CaGa2As2 in P63/mmc by r2SCAN+rVV10, averaged at 300 K → ⟨m_h*⟩ 0.132 mₑ
Ag2TeBr6 in R-3 by r2SCAN+D4, averaged at 300 K → ⟨m_h*⟩ 3.11 mₑ
NaBaSb in P63/mmc by r2SCAN+rVV10, averaged at 300 K → ⟨m_h*⟩ 0.251 mₑ
Cs2Ge2IBr5 in Pm by r2SCAN+rVV10, averaged at 300 K → ⟨m_h*⟩ 0.12 mₑ
Ba2BiScO6 in Fm-3m by a calculation of effective masses (r2SCAN on HSE06's structure, without spin-orbit coupling) → ⟨m_h*⟩ 2.02 mₑ, electron effective mass for density of states calculations 1.15 mₑ, smallest principal value of the conduction-band effective mass tensor 0.56 mₑ, electron effective mass in the heaviest direction 0.56 mₑ, CB to CB+1 separation ΔE at the CBM k-point 3.07 eV, hole density-of-states effective mass 6.75 mₑ
cadmium stannate in Pbam by r2SCAN, averaged at 300 K → ⟨m_h*⟩ 2.91 mₑ
Li2Mg4O5 in P-3m1 by a calculation of effective masses (r2SCAN on HSE06's structure, without spin-orbit coupling) → ⟨m_h*⟩ 3.01 mₑ, electron effective mass for density of states calculations 0.42 mₑ, smallest principal value of the conduction-band effective mass tensor 0.42 mₑ, electron effective mass in the heaviest direction 0.45 mₑ, CB to CB+1 separation ΔE at the CBM k-point 1.60 eV, hole density-of-states effective mass 5.26 mₑ
CsPb2Nb3O10 in P4/mmm by r2SCAN, averaged at 300 K → ⟨m_h*⟩ 0.78 mₑ
enargite-type copper selenophosphate by r2SCAN, averaged at 300 K → ⟨m_h*⟩ 0.68 mₑ
thallium selenite in C2 by r2SCAN+rVV10, averaged at 300 K → ⟨m_h*⟩ 2.46 mₑ
Rb2Sn2Te3 in I213 by PBE, averaged at 300 K → ⟨m_h*⟩ 0.92 mₑ
Hg5As2I4 in I-4 by r2SCAN+rVV10, averaged at 300 K → ⟨m_h*⟩ 1.48 mₑ
Hg2GeO4 in Fddd by r2SCAN, averaged at 300 K → ⟨m_h*⟩ 3.34 mₑ
PtGeTe in P213 by r2SCAN+D4, averaged at 300 K → ⟨m_h*⟩ 0.22 mₑ
Sr2LaH7 in Immm by r2SCAN+rVV10, averaged at 300 K → ⟨m_h*⟩ 0.48 mₑ
BaPb2O3 in R-3m by r2SCAN, averaged at 300 K → ⟨m_h*⟩ 0.44 mₑ
Pb4OSe3 in P21/m by r2SCAN+rVV10, averaged at 300 K → ⟨m_h*⟩ 0.23 mₑ
Hg2GeSe4 in I-4 by r2SCAN+rVV10, averaged at 300 K → ⟨m_h*⟩ 0.67 mₑ
ZnWN2 in R3m by r2SCAN+rVV10, averaged at 300 K → ⟨m_h*⟩ 0.52 mₑ
CsHgScI6 in P2/m by r2SCAN, averaged at 300 K → ⟨m_h*⟩ 1.35 mₑ
indium sulfide in P-3m1 by r2SCAN, averaged at 300 K → ⟨m_h*⟩ 3.56 mₑ
Sb2SeS2 in R3m by r2SCAN+rVV10, averaged at 300 K → ⟨m_h*⟩ 0.48 mₑ
Na2SrTa2O7 in I4/mmm by r2SCAN, averaged at 300 K → ⟨m_h*⟩ 3.41 mₑ
Sr2GaNbO6 in R-3m by r2SCAN+rVV10, averaged at 300 K → ⟨m_h*⟩ 2.18 mₑ